Simulation summary

interstitial F in amorphous In-Ga-Zn oxide (In:Ga:Zn = 3:2:1), at a site where it rests at charge -1 as a fluoride ion, with F bonded to Ga at 2.04 Å, In at 2.21 Å, Fermi level at the conduction band minimum, against ½F2; DFT (r2SCAN) (remark: a learned potential made the glass; not checked against measurements; one site in one model); defect formation energy E^f[X^q] for q = -1 -3.06 eV
amorphous In-Ga-Zn oxide (In:Ga:Zn = 2:2:1), O atom (bonded to 3 Ga at 1.85 to 2.02 Å), defect-free, quenched sample 5; LAK on r²SCAN geometries (remark: such values missed their lab check; a learned potential made the glass); ¹⁷O C_Q 3.89 MHz
dissociative electron capture by gaseous AlCl(NiPr2) to give Al(NiPr2) + Cl⁻; B2GP-PLYP-D3(BJ)//ωB97X-D3(BJ) (remark: not checked against measurements); reaction threshold energy from thermochemistry at 0 K -0.18 eV
Ga-Zn-O in the amorphous phase (Ga:Zn at. ratio 1:1), O atom (bonded to 2 Ga and 1 Zn; to 2 Ga without the defect; 3.22 Å from the defect) at an O vacancy holding two H (charge 0; as two H on metals; the missing O was bonded to 2 Ga and 2 Zn; nearest metals Ga at 1.9 Å, Zn at 2.3 Å, Zn at 2.7 Å, Zn at 3.0 Å and Ga at 3.0 Å); DFT (r2SCAN) (remark: not checked against measurements; a learned potential made the glass; with the core hole its sign may differ); O 1s XPS binding energy shift (initial-state approximation) referenced to the mean of all O sites in the defect-free film 0.17 eV; initial-state contribution to the O 1s binding energy shift, referenced to the same atom with no defect present 0.72 eV
first transition state in the aqueous cleavage of the Si-F bond of Si(OSiH3)3-F (a cluster model of fluorinated SiO2) by water (helped by HF), 3 further explicit waters, etchant at 1 mol/L, associative path; at this point: Si-O forms and H transfer; ωB97M-V/SMD//B3LYP-D4; Si-F WBO (bond to leaving group) 0.50; IAO atomic charge at the Si centre 1.91 e; net atomic charge of the leaving F from IAO population analysis -0.61 e; WBI of the forming Si–O bond 0.37
formation of the NH3⁺/GaH⁻ ion pair in electron collisions with free GaH(NH3) molecules; B2GP-PLYP-D3(BJ)//ωB97X-D3(BJ) (remark: not checked against measurements); reaction threshold energy from thermochemistry at 0 K 10.38 eV
additional molybdenum atom in the amorphous AlN matrix, most stable site in each amorphous cell, cell-averaged; DD-PBE0 on r²SCAN geometries (remark: not checked against measurements; a learned potential made the glass); (+4/+3) CTL above the VBM 1.01 eV; (+3/+2) CTL above the VBM 1.59 eV; (+2/+1) CTL above the VBM 1.88 eV; (+1/0) CTL above the VBM 2.44 eV
HBr adsorbed on a freestanding MoS2 monolayer with one S vacancy per 16 top-layer S sites, undissociated, 0.72 molecules/nm²; HSE06-D3//r²SCAN+rVV10 (remark: not checked against measurements); E_ads (negative for stable adsorption) -0.40 eV